First-principles data

amorphous In-Ga-Zn-O (In:Ga:Zn = 1:1:2), O atom (neighbours Ga at 1.81 Å (which has 4 O), Zn at 1.93 Å (5 O), Zn at 2.00 Å (4 O)), defect-free, quenched sample 3, 1 eV broadening, energy scale calibrated to ZnO's measured peak
functional: r2SCAN with a full core hole
remark: not checked against measurements; a learned potential made the glass
maximum cross-section σ_max of the 1st of 2 O K-edge absorption peaks: 1.18 Mb
X-ray absorption cross-section σ at the 2nd of 2 O K-edge peaks: 0.62 Mb

amorphous InGaZnO4 generated with a cooling rate of 270 K/ps, O atom (neighbours Ga at 1.83 Å (which has 4 O), Ga at 1.86 Å (3 O), Zn at 1.97 Å (4 O); 3.02 Å from the defect) at an O vacancy (charge 0; the missing O was bonded to 1 In, 1 Ga and 1 Zn; nearest metals Zn at 1.3 Å, Ga at 2.0 Å, In at 2.4 Å, Ga at 3.2 Å and Ga at 3.5 Å), 1 eV broadening, energy scale calibrated to ZnO's measured peak
functional: r2SCAN with a full core hole
remark: not checked against measurements; a learned potential made the glass
maximum cross-section σ_max of the 1st of 2 O K-edge absorption peaks: 0.96 Mb
X-ray absorption cross-section σ at the 2nd of 2 O K-edge peaks: 1.13 Mb

amorphous indium gallium oxide with an atomic In:Ga ratio of 3:1, O atom (neighbours Ga at 1.81 Å (which has 4 O), In at 2.12 Å (5 O), In at 2.16 Å (5 O); 3.39 Å from the defect) at an O vacancy (charge 0; the missing O was bonded to 4 In; nearest metals In at 1.9 Å, In at 2.1 Å, In at 2.3 Å, In at 3.0 Å and Ga at 3.2 Å), 1 eV broadening, energy scale calibrated to ZnO's measured peak
functional: r2SCAN with a full core hole
remark: not checked against measurements; a learned potential made the glass; it may ionize in a larger cell
maximum cross-section σ_max of the 1st of 2 O K-edge absorption peaks: 1.05 Mb
X-ray absorption cross-section σ at the 2nd of 2 O K-edge peaks: 0.76 Mb

amorphous In-Ga-Zn-O (In:Ga:Zn = 1:3:2), O atom (neighbours Ga at 1.95 Å (which has 5 O), Zn at 1.96 Å (4 O), Zn at 2.00 Å (4 O), In at 2.20 Å (5 O)), defect-free, quenched sample 3, 1 eV broadening, energy scale calibrated to ZnO's measured peak
functional: r2SCAN with half a core hole
remark: not checked against measurements; a learned potential made the glass
maximum cross-section σ_max of the 1st of 3 O K-edge absorption peaks: 1.15 Mb
X-ray absorption cross-section σ at the 2nd of 3 O K-edge peaks: 1.02 Mb
O K-edge absorption cross section at the 3rd of 3 peaks: 0.96 Mb

amorphous In2O3, O atom (neighbours In at 2.09 Å (which has 5 O), In at 2.12 Å (5 O), In at 2.21 Å (6 O)), defect-free, quenched sample 3, 1 eV broadening, energy scale calibrated to ZnO's measured peak
functional: LAK with a full core hole on r2SCAN geometries
remark: not checked against measurements; a learned potential made the glass
maximum cross-section σ_max of the 1st of 2 O K-edge absorption peaks: 0.92 Mb
X-ray absorption cross-section σ at the 2nd of 2 O K-edge peaks: 0.81 Mb

amorphous In-Ga-Zn-O (In:Ga:Zn = 3:1:2), mean spectrum of 8 random O atoms, defect-free, quenched sample 3, 1 eV broadening, energy scale calibrated to ZnO's measured peak
functional: r2SCAN with half a core hole
remark: not checked against measurements; a learned potential made the glass
maximum cross-section σ_max of the 1st of 2 O K-edge absorption peaks: 0.95 Mb
X-ray absorption cross-section σ at the 2nd of 2 O K-edge peaks: 0.89 Mb

amorphous indium zinc oxide with an atomic In:Zn ratio of 1:3, O atom (neighbours Zn at 1.95 Å (which has 4 O), Zn at 2.07 Å (4 O), Zn at 2.08 Å (4 O), In at 2.11 Å (5 O); 2.44 Å from the defect) at an O vacancy (charge 0; the missing O was bonded to 3 In and 1 Zn; nearest metals In at 2.0 Å, In at 2.0 Å, In at 2.7 Å, Zn at 2.7 Å and Zn at 2.9 Å), 1 eV broadening, energy scale calibrated to ZnO's measured peak
functional: r2SCAN with a full core hole
remark: not checked against measurements; a learned potential made the glass; it may ionize in a larger cell
maximum cross-section σ_max of the 1st of 2 O K-edge absorption peaks: 1.34 Mb
X-ray absorption cross-section σ at the 2nd of 2 O K-edge peaks: 0.41 Mb

amorphous In-Ga-Zn-O (In:Ga:Zn = 1:3:6), O atom (of a hydroxyl; neighbours Ga at 1.99 Å (which has 4 O), Zn at 2.03 Å (4 O), Zn at 2.15 Å (4 O); H at 0.969 Å; 0.97 Å from the defect) at interstitial H (charge +1; as a hydroxyl; nearest metals Ga at 2.4 Å, Zn at 2.4 Å, Zn at 2.6 Å, Ga at 3.2 Å and Zn at 3.4 Å), 1 eV broadening, energy scale calibrated to ZnO's measured peak
functional: r2SCAN with half a core hole
remark: not checked against measurements; a learned potential made the glass
maximum cross-section σ_max of the 1st of 2 O K-edge absorption peaks: 1.36 Mb
X-ray absorption cross-section σ at the 2nd of 2 O K-edge peaks: 0.66 Mb